We ran r2SCAN on Al substituting for W at the (114)[1-10] symmetric tilt grain boundary in C11b WSi2 (substituting for W 1.1 Å from the boundary plane, one solute atom per 0.82 nm²) (remark: not checked against measurements) and found that its E_seg relative to a substitutional site in bulk WSi2 (negative if bound) is -1.72 eV.